DFT results

## rhombohedral LuAlO₃ [R3c]
r2SCAN results
calculated density: 8.30 g/cm3
ΔE vs. competing phases: 60 meV atom⁻¹
cohesive energy (E_coh): 6.85 eV per atom
measured: LuAlO3 (perovskite, Pnma): density = 8.34 g/cm³ (single crystal)

## orthorhombic Mg₃Sc₂Si₃O₁₂ [Pnma]
an optimally tuned hybrid (PBE-based) results
min. direct gap minus Eg (optimally tuned hybrid DFT): 0.00 eV
optimally tuned αSR: 35.9 %
position variance ⟨r²⟩ − ⟨r⟩² of the tuning Wannier function: 0.85 Å²